Simulation summary

r²SCAN predicts that the Rh_Ti defect in tetragonal PbTiO₃ (P4mm) has a dNN(Rh–O) at q = -1 of 2.00 Å, a displacement of Rh from the lattice site in charge state -1 of 0.34 Å, a dNN(Rh–O) at q = -2 of 2.04 Å, a displacement of Rh from the lattice site in charge state -2 of 0.21 Å, a dNN(Rh–O) at q = -3 of 2.02 Å and a displacement of Rh from the lattice site in charge state -3 of 0.25 Å.